Computed values

The reaction S(surface) + 2 H2O(g) → 2 O(surface) + H2S(g) + H2(g) on structure obtained from a monolayer of MoS$_2$ by exchanging 11.5 S/nm² for 2 O apiece (cell area 1.40 nm²) was studied in RPBE//r2SCAN+rVV10 (remark: not checked against measurements; a rebuilt layer, which a real surface needn't reach), where its mean reaction energy (from zero up to this coverage) equals 2.11 eV and its mean reaction energy (from 8.6 per nm² up to this coverage) equals 0.48 eV. Co/Si-terminated CoSi(100) with adsorbed SiH$_2$CH$_3$ was studied in rev-vdW-DF2, where its shortest bond from adsorbate Si to surface Co equals 2.28 Å, its shortest bond from adsorbate Si to surface Si equals 2.81 Å, its shortest bond from adsorbate H to surface Co equals 1.58 Å, its C-H bond length within the adsorbate equals 1.10 Å, its C-Si bond length within the adsorbate equals 1.89 Å and its longest Si-H bond length within the adsorbate equals 1.75 Å. Interstitial Si in wurtzite BeO (space group P63mc) was studied in DD-RSH-CAM (remark: a lower state may be missing; a charge may not be stable; the host's gap may be too wide; this method missed its lab check), where its transition level above valence band (-1/-2) equals 8.60 eV and its transition level below conduction band (-1/-2) equals 3.08 eV. Within r2SCAN+rVV10, silicon at the coincidence interface joining Rh(111) to a graphene bilayer (1 solute atom/0.81 nm², supercell matching 13:16 surface cells, rotation θ = 13.9°, ε(graphene) = -1.6%, -1.6%) (remark: not checked against measurements; an idealized interface, with no sites tried inside the graphene; the host has moments that may be an artifact) is found to have a free-surface segregation energy from a substitutional site in bulk Rh (negative if bound) (solute on the graphene fracture surface) of 5.66 eV. the reaction chd* → cyclo[CH2CHCHCHCHCH]* + H* on Ru(0001) precovered with 1.9 (EtCp) per nm² (1.59 nm² cell, chd: 1,3-cyclohexadiene) was studied in harmonic transition-state theory on rev-vdW-DF2 (remark: this method missed its lab check on clean surfaces' barriers; may be too fast, as any rise to the separated fragments isn't counted), where its log10 of the forward rate constant in s⁻¹ (200 °C) equals 11.1, its log10 of the forward rate constant in s⁻¹ (300 °C) equals 11.4 and its log10 of the forward rate constant in s⁻¹ (400 °C) equals 11.6. SiH$_3$Br adsorbed on the (10$\bar{1}$2) facet of NbSi$_2$ with Si as the terminating layer was studied in optB88-vdW//rev-vdW-DF2 (remark: the same calculation in rev-vdW-DF2 missed its lab check on binding energies), where its harmonic free energy of adsorption at 10 Pa (200 °C) equals 0.38 eV, its harmonic free energy of adsorption at 10 Pa (300 °C) equals 0.64 eV and its harmonic free energy of adsorption at 10 Pa (400 °C) equals 0.89 eV. the reaction TaI5(g) + 2 SiHCl3(g) + 9/2 H2(g) → TaSi2(s) + 6 HCl(g) + 5 HI(g) was studied in rev-vdW-DF2 (remark: this method missed its lab check, putting depositions too far uphill), where its electronic reaction energy equals 6.41 eV, its reaction free energy with each gas at 1 bar (200 °C) equals 3.83 eV, its reaction free energy with each gas at 1 bar (300 °C) equals 3.33 eV and its reaction free energy with each gas at 1 bar (400 °C) equals 2.83 eV. Within optB88-vdW//r2SCAN+rVV10, the reaction Mo(CO)6 → Mo(CO)5* + CO on Si(100)-(2×1), with one H on each dimer atom (1.18 nm² cell) (remark: not checked against measurements) is found to have a reaction energy (from the separated reactants to the adsorbed products) of 0.18 eV, a reaction energy (from the separated reactants to the separated products) of 0.43 eV and a desorption energy of the gaseous product of 0.25 eV.